Simulation summary

Q: What does r²SCANh, of the electrons alone, at long wavelengths give for CsAg(NO₃)₂ [C2/m]?
A: The optical birefringence is 0.117 and the RI is 1.584.

Q: What does r²SCAN+rVV10 give for Ba₁₀Bi₄O₃ [I4/mmm]?
A: The bulk elastic modulus is 39 GPa.

Q: What does r²SCAN+rVV10 give for the (110) surface plane of chalcopyrite CdGeAs₂?
A: The surface energy σ is 0.70 J/m^2.

Task: estimate the r2SCAN result for BaCa₂MgSi₂O₈ [P-3].
Answer: largest eigenvalue of κ_lat (r2SCAN, phonon BTE, T = 300 K) 3.80 W/mK

Task: estimate the Boltzmann equation in PBEsol result for chalcopyrite MgSnAs₂ (temperature: 300).
Answer: mean κL at 300 K (BTE, PBEsol) 8.85 W/mK, phonon thermal conductivity κph in the direction where it is lowest, from the Boltzmann equation with the PBEsol functional at 300 K 8.63 W/mK, max/min anisotropy ratio of κ_lat at 300 K from Boltzmann transport calculations using the PBEsol functional 1.08, mean relative phonon linewidth at 300 K (BTE, PBEsol) 1.05 % and interband tunnelling share of κ_lat at 300 K (Boltzmann equation, PBEsol functional) 1.36 %

Q: What does r²SCANh give for orthorhombic Y₂TiO₅ [Pnma]?
A: The low-frequency dielectric constant is 14.2.

Task: estimate the r²SCAN+rVV10 result for Na₂Zr(OH)₆ [R-3].
Answer: min ω_opt(Γ) -211 cm^-1 and highest zone-centre vibrational frequency including the LO shift 3800 cm^-1

Q: What does r²SCAN+rVV10 give for the (212) surface of La2InTe [P4/mmm]?
A: The surface energy σ is 0.76 J/m^2.

Task: estimate the r²SCAN+U, Reuss's bound at 300 K result for MgV2O5 [Cmcm].
Answer: Reuss bound on the bulk modulus at T = 300 K calculated with r²SCAN+U 104.8 GPa

Task: estimate the r2SCAN result for the (001) surface of Y2Hf2O5Se2 [I4/mmm].
Answer: surface energy σ 0.26 J/m^2

Task: estimate the r²SCAN+rVV10 result for BiNiSe [P213] (species: O2).
Answer: energy released on O₂ uptake 4.81 eV per molecule and gravimetric O₂ uptake in the first step 0.8 %

Task: estimate the linear response in r²SCAN result for Tb₂Pt₃Al₅ [Cmc2₁].
Answer: electron-phonon mass enhancement parameter λ at the r2SCAN level 0.52

Q: What does r2SCAN give for CaIr₂GaSi [I4mm]?
A: The calculated density is 9.97 g/cm³, the energy relative to competing phases is 36 meV per atom, the atomization energy per atom is 5.63 eV per atom and the D(EF) is 0.44 per eV per atom.

Task: estimate the Boltzmann equation in PET-MAD, on a structure that the potential relaxed and DFT didn't result for AgHg₂AlTe₄ [I-42m] (temperature: 300).
Answer: average lattice thermal conductivity at 300 K from the Boltzmann transport equation with a machine-learned potential 0.849 W/mK, directionally averaged lattice thermal conductivity κL of the isotopically pure crystal at 300 K from the phonon BTE with an ML potential 0.85 W/mK, average phonon broadening relative to mode frequency at 300 K from the BTE with a machine-learning force field 6.85 %, relative coherence contribution to the lattice thermal conductivity at 300 K (BTE, machine-learned potential) 9.59 %, relative contribution of four-phonon processes to the scattering of heat-carrying modes at 300 K, from the Boltzmann transport equation with a machine-learned potential 38.7 % and Λ50 at 300 K (phonon BTE, MLIP) 104.6 nm

Task: estimate the r²SCAN, for the best-conducting or the mean polarisation result for TiTa₂Mo [F-43m] (remark: above a zero of ε1 at 2.01 eV that is too damped to count).
Answer: lowest plasmon excitation energy (polarization-averaged or polarized along the best-conducting direction) 14.52 eV

Q: What does HSE06 give for TlAcO3 [P21/m]?
A: The calculated direct band gap is 2.84 eV and the calculated density is 8.23 g/cm³.